Computed values

With rev-vdW-DF2, we obtain for adsorbed Mo(CO)₆ on bare Cu(111) (not dissociated, surface concentration 1.14E14 cm-2) (remark: the same calculation in r2SCAN+rVV10 missed its lab check; at best metastable, as a reacted form is lower in r2SCAN+rVV10) an adsorption energy (negative if bound) of -0.32 eV.

With PBEsol (partly with r2SCAN force constants) + T-matrix, we obtain for interstitial Zn in alpha-Al2O3 (R-3c) (charge +2) (remark: not checked against measurements; the defect's scattering is probably a little low; a weak resonance can come from the cell's size) a resonant frequency of phonon–defect scattering of 4.2 THz.

With ωB97X-D3(BJ), we obtain for gaseous PCl4⁻ (singlet, anion of: phosphorus tetrachloride) a zero-point energy of 0.147 eV, a minimum harmonic frequency ω_min of 110 1/cm and a harmonic wavenumber of the highest-frequency mode of 513 1/cm.

With transition-state theory on r2SCAN+rVV10, we obtain for bis(ethylcyclopentadienyl)ruthenium adsorbed on a full inhibitor layer of acetylacetone (enol) (bound by Hacac → C5H7O2* + ½ H2; 2.7 per nm²), less one molecule per cell, on clean (110) facet of W (in-plane cell area 1.48 nm², pressure of the gas 10 Pa) (remark: not checked against measurements; with estimated vibrations) a log10(θ) at adsorption-desorption equilibrium for the intact molecule, 250 °C, reactions ignored of 0.0.

With RPBE, we obtain for an epitaxial Ta film lattice-matched in plane to the bare TiC(100) substrate (remark: the same calculation in r2SCAN+rVV10 missed its lab check on wetting; a layer relaxed to another structure in this method) a per-atom energy of added monolayer 3 with the unstrained bulk metal as zero of 0.12 eV.

With HSE06, we obtain for interstitial F in WO3 (P21/c) (with the pure elements as reservoirs) (remark: a lower state may be missing; not checked against measurements) a defect formation energy at the valence band maximum (q = +2) of -3.30 eV, a defect formation energy at the valence band maximum (q = +1) of -1.66 eV and a defect formation energy at the valence band maximum (q = -1) of 1.88 eV.

With DD-r2SCAN, we obtain for a hydrogen interstitial defect next to the zinc vacancy in InGaZnO₄ (P2/m) (ordered-cation model, N↑ − N↓ equivalent to 1 μB at q = 0 and 0 μB at q = -1) (remark: one charge is never the lowest (negative U); from an extrapolated curve; such barriers missed their lab check, and real ones can be far lower) a Marcus activation energy for electron capture by the defect in charge state 0 of 0.23 eV, a classical activation energy for hole capture at charge -1, from the CC diagram of 0.00 eV and an activation barrier for capture of a hole at charge -1, Marcus model of 0.00 eV.

Calculations on the reaction Zn(N(CH3)2)* → Zn* + N(CH3)2* on Mo(110) with rev-vdW-DF2 (remark: this method missed its lab check; the saddle has no imaginary mode on a rigid slab; the barrier may be too low, as DFT didn't follow the whole path) yield a barrier height from the adsorbed reactant to the transition state of 0.04 eV.

Calculations on Si(OSiH₃)₃–OSiH₃ + H₃O⁺(aq) (Si–O acid hydrolysis, SiO₂ cluster model) (3 additional explicit water molecules, 1 M etchant, associative pathway, not the lowest path found) with PBE0-D3(BJ)/SMD//B3LYP-D4 (remark: this method missed its lab check; probably too high, as the hydronium must stay beside the bond) yield a Gibbs free energy of activation ΔG‡ at 25 °C for the greatest climb from the reactants or any previously reached minimum of 101.3 kJ/mol.

With r2SCAN-D4//ωB97X-D3(BJ), we obtain for the gas-phase dissociation C2F5CH2OH → C2F5 + CH2OH (parent molecule: 2,2,3,3,3-pentafluoro-1-propanol) (remark: not checked against measurements) a BDE at 0 K of 3.57 eV.

With ωB97M-V/SMD//B3LYP-D4, we obtain for the aqueous cleavage of the Si-O bond of Si(OSiH3)2(OH)-OH (a cluster model of SiO2) by HF2⁻ (3 further explicit waters, etchant at 1 mol/L, associative path) (remark: this method missed its lab check) an electronic energy of the pre-reaction complex with respect to the separated reactants of -57.4 kJ/mol, a TS1 electronic energy relative to the free reactants (Si-F bond forms) of -26.3 kJ/mol, an electronic energy of INT1 (adduct) relative to the isolated reactants of -50.3 kJ/mol, an electronic energy of the transition state involving 2 hydrogen transfers (TS2) referenced to the infinitely separated reactants of -28.6 kJ/mol, an electronic energy of the second intermediate (adduct) relative to the isolated reactants of -50.3 kJ/mol and an electronic energy ΔE of the third TS (rupture of the Si–O bond) measured from the isolated reactants of -47.6 kJ/mol.

With r2SCAN, we obtain for a germanium-on-ruthenium substitution in CsCl-type RuAl (remark: not checked against measurements) an Ω_rel of 3.3 Å3, a rate of change of formation energy with (001) in-plane biaxial tensile strain of -49 meV/% and a ∂E_form/∂ε for [100] uniaxial loading with free lateral relaxation, tensile strain positive of -17 meV/%.

With RPBE on rescaled rev-vdW-DF2 geometries, we obtain for a layer of atomic O on the Rh(100) surface (10.4 O atoms/nm²) (remark: the same calculation in rev-vdW-DF2 missed its lab check on pure metals; the layer reconstructs the surface, and other reconstructions may be lower) a mean adsorption energy per O atom (O taken from gaseous H2O minus H2, negative if exothermic) of 0.98 eV.

Calculations on the gas-phase reaction WO2 → WO + O with ωB97M(2)//PBE0-D3(BJ) (remark: not checked against measurements; spin-orbit coupling is treated only roughly; a ground state's spin is unsure) yield a BDE at 298 K of 666.6 kJ/mol.

With RPBE ΔSCF on r2SCAN+rVV10 geometries, we obtain for a C atom (bonded to H, 2 C and Ru, and to Ti of the surface; C-C 1.49 Å, C-Ru 2.23 Å, C-surface Ti 2.39 Å) of intact adsorbed RuCp2 on bare (001) surface of C54-TiSi₂ (coverage 0.64 × 10¹⁴ cm⁻²) (remark: not checked against measurements; the thin slab distorts; the surface is metastable, as it has a lower form; partly dissociated, with a bond stretched by over 18%) a C 1s XPS chemical shift vs. C bonded to H, 2 C and Ru in RuCp2 vapor with the work function of the adsorbate-free surface added of -1.91 eV.

Calculations on CCHCH2O adsorbed on Pt(111) with r2SCAN+rVV10//rev-vdW-DF2 (remark: the same calculation in rev-vdW-DF2 missed its lab check) yield a formation energy referenced to gas-phase CH₄, H₂O and H₂ of 3.89 eV.

Calculations on the gas-phase reaction MoH2Cp2 + C6H5OH → MoH(OC6H5)Cp2 + H2 (second reactant: a molecular model of a phenolic hydroxyl; surface modeled: an oxidised carbon mask, or a resist) with PW6B95-D3(BJ)//ωB97X-D3(BJ) (remark: not checked against measurements) yield an activation enthalpy at 298 K relative to the separated reactants on the singlet surface of 159.7 kJ/mol.

Calculations on the reaction As (adatom) + Si (top layer) → As (top layer) + Si (adatom) (an adatom's exchange into the top layer) on clean Si(001)-2×1 at an in-plane strain of −1.5% (2.29 nm² surface cell) with RPBE//r2SCAN+rVV10 (remark: not checked against measurements) yield a reaction energy of -0.02 eV and a reaction energy to the product, at the best site found of -0.34 eV.

With r2SCAN, we obtain for vacancy-assisted silver migration in TaSi₂ (P6₂22) (on the Si sublattice, in a pair with one Si vacancy) (remark: not checked against measurements; activation energies built on it missed their lab check) an Em along [001] of 1.01 eV, an upper bound on the barrier to 3D long-range migration, Em of 1.17 eV and a highest saddle-point energy for solute jumps, relative to the most stable solute–vacancy pair of 0.68 eV.

Calculations on an O atom (bonded to 3 Ga; 3.10 Å from the defect) at an O vacancy (charge +2; the missing O was bonded to 1 In and 2 Ga; nearest metals Ga at 2.1 Å, In at 2.3 Å, Ga at 2.8 Å, In at 3.4 Å and Ga at 3.4 Å) in a-InGaO (In:Ga = 3:1) with HSE06 on r2SCAN geometries (remark: such values missed their lab check; a learned potential made the glass; includes a lasting rearrangement of the glass) yield a ¹⁷O quadrupole coupling constant (C_Q) of 3.29 MHz.

Calculations on gaseous RuMe (name: methylruthenium) with ωB97M-V without VV10//ωB97X-D3(BJ) yield a μ_tot of 2.04 D.

With HSE06, we obtain for a vacancy on an inner site of N in free-standing monolayer MoSi2N4 an equilibrium charge state at midgap of 0.00 e, a largest stable q (signed) of 1 e and a lower end of the range of stable charges of -1 e.

Calculations on a metal-ferroelectric-metal stack of (001)-oriented P4mm PbTiO₃ and Ag(001) electrodes at zero bias (17 cation planes thick, ending in TiO2, fcc Ag strained to fit the film, abrupt single-domain model) with r2SCAN+rVV10 (remark: not checked against measurements; the electrode is strained by up to 5.0%) yield a through-thickness strain in the middle of the film relative to bulk strained to the same in-plane lattice of -3.2 %.

With transition-state theory on r2SCAN+rVV10, we obtain for the reaction Si-O + NH3 → Si-NH2 + H-O of one molecule with one Si-O bond in amorphous silicon oxycarbide with 9% C and no H (modelled as Si42C10O64) (at one 1.61 Å bond picked as typical, with the attacked Si bonded to 4 O, and the leaving O to 2 Si at an angle of 122° to the bond) (remark: not checked against measurements; the glass is a bond-switching model; no tunnelling or back reaction) a log10 prefactor (s⁻¹, incl. ZPE term, 25 °C) of 15.4, an intrinsic rate constant at 400 °C with the molecule in place at the bond (log10 of the value in s⁻¹) of -0.2, a log10 of the reaction rate per bond in s⁻¹ at 400 °C, in equilibrium with the gas at 1 bar of -6.8, a log10 prefactor (s⁻¹, incl. ZPE term, 400 °C) of 14.3, an intrinsic rate constant at 900 °C with the molecule in place at the bond (log10 of the value in s⁻¹) of 5.7 and a log10 of the reaction rate per bond in s⁻¹ at 900 °C, in equilibrium with the gas at 1 bar of -1.7.

Calculations on substitutionally doped 2H-MoSe₂ (P63/mmc, P on Se, site fraction 6.25%, N_P = 2.0×10²¹ cm⁻³) (bulk layered material, ordered neutral dopants, lattice constants fixed at pristine r2SCAN+rVV10 values, SOC neglected) with LAK on r2SCAN+rVV10 geometries (remark: not checked against measurements) yield a doping-induced shift of the lowest sublevel of the split valence band edge of -0.492 eV, a SW of the lowest VBM sublevel of 26 %, a doping-induced shift of the second-lowest sublevel of the split valence band edge of 0.388 eV and a SW of the 2nd-lowest VBM sublevel of 71 %.

With r2SCAN, we obtain for P replacing Ni at the coincidence interface of NiAl(110) with O-terminated α-quartz SiO₂(0001) (solute coverage 1 atom per 1.74 nm², 15:8 coincidence cell, 30° rotation, SiO₂ strained 2.9% and 0.8%) (remark: this method missed its lab check; an idealized interface, with no sites tried inside the SiO2; the partner has distorted; the fracture surfaces are metastable; the conductor would break within itself first; the bare oxygen-rich face may have a lower form) a ΔW_sep per solute atom (Rice-Wang), solute on the NiAl fracture surface, negative for embrittlement of -0.17 eV and a segregation-induced change in W_sep per unit area (solute staying on the NiAl fracture surface) of -0.02 J m⁻².

With r2SCAN, we obtain for a carbon-on-aluminum substitution in yttrium aluminum garnet (Y₃Al₅O₁₂) (at the 24d position, 4 × O at ⟨d⟩ = 1.77 Å) a nearest-neighbor C-O distance (charge state -1) of 1.33 Å and an off-center distance of the C dopant, charge state -1 of 1.26 Å.

Calculations on the gas-phase dissociation GaMe2(SMe) → GaMe(SMe) + CH3 with CCSD(T)//ωB97X-D3(BJ) (remark: not checked against measurements) yield a BDE at 0 K of 3.22 eV.

Calculations on the Ag_W defect 3.1 Å beneath the Si-terminated surface of tetragonal WSi₂(112) with rev-vdW-DF2 yield a vertical position of Ag above the clean surface's outermost atoms of -3.20 Å, a shift of Ag from its lattice site of 0.06 Å, a shortest Ag–Si distance of 2.60 Å, a QTAIM charge of Ag of -0.32 e and a maximum displacement of the host atoms of 0.34 Å.

With one-shot HSE06 on r2SCAN+rVV10 orbitals and geometries, we obtain for a free-standing (201) slab of antipolar orthorhombic (Pbca) ZrO₂ with 8 cation layers (Miller indices referred to a 10.1 × 5.3 × 5.1 Å cell, 3 H₂O adsorbed per 75 Å² surface cell on each side) (remark: not checked against measurements) an energy above the monoclinic bulk (space group P21/c), with H₂O referenced to the free molecule at 0 K of 198.8 meV per cation and a polymorph energy of the bulk from which the slab was cut, measured from the monoclinic (P21/c) bulk of 54.5 meV per cation.

Calculations on Sc₂Ir₅SiB₂ (P4/mbm) (geometry optimized at the r²SCAN level) with PBEsol + Boltzmann transport with a constant mean free path (remark: not checked against measurements) yield a Δρ⊥/ρ0 (orbital, averaged over three axes, Bλ = 100 T·nm) of 1.7 %, a Δρ⊥/ρ0 (orbital, averaged over three axes, Bλ = 1000 T·nm) of 41 %, a longitudinal orbital magnetoresistance Δρ/ρ at Bℓ = 100 T nm, averaged over three axes of 1.1 % and a longitudinal orbital magnetoresistance Δρ/ρ at Bℓ = 1000 T nm, averaged over three axes of 27 %.

With TASK on r2SCAN geometries, we obtain for N-doped SiGe (F-43m, 7.3×10²⁰ cm⁻³, 3.12% of Ge sites substituted) (neutral dopants periodically arranged in the ordered alloy, cell fixed to the undoped r2SCAN one, site point group 3m, spin-orbit interaction omitted) (remark: not checked against measurements) a shift of the lowest minority-spin VBM-derived level upon doping of -0.084 eV, a spectral weight of the lowest-energy component of the split valence band maximum in the minority-spin channel of 60 %, a doping-induced shift of the second-lowest level of the split valence band edge (minority spin) of -0.033 eV and a host VBM character of the second-lowest VBM-derived minority-spin level of 28 %.